DFT results

At the DFT (r2SCAN) level, AuV4C3 (space group P63/mmc) shows a DOS at E_F with SOC of 0.56 per eV per atom.
At the r²SCAN+rVV10 level, Rb2Li2ThS4 (space group C2/m) shows an electron density-of-states effective mass of 1.7 m0, a conduction band effective density of states N_c at 300 K of 5.5e+19 cm^-3, a ΔE to next CB of 0.85 eV, a hole effective mass m_p* of 2.7 m0, a m_dh* of 4.0 m0 and a hole effective density of states (Nv) at 300 K of 2e+20 cm^-3.
According to DFT (r2SCAN), Ru2Sc3Ge (space group P4/mmm) has a Sc 3d electron count per atom (filled states) of 1.9, a band center ε_3d − E_F of occupied Sc states of -2.06 eV, a Ru 4d electron count per atom (filled states) of 7.5, a band center ε_4d − E_F of occupied Ru states of -2.00 eV, a Ge 4s electron count per atom (filled states) of 1.4 and a band center ε_4s − E_F of occupied Ge states of -8.94 eV.
According to DFT (r2SCAN), Pt5Ni5La2 (space group Pmmm) has a Pt 5d electron count per atom (filled states) of 9.0 and a band center ε_5d − E_F of occupied Pt states of -3.32 eV.